Computed values

| crystal | symmetry | method | remark | mixing enthalpy (reference states: W and Ag, both in space group Im-3m) [meV atom⁻¹] |
|---|---|---|---|---|
| Ag3W | Fm-3m | revPBE | doubtful: the cell and its end members may not have kept one structure | 853.2 |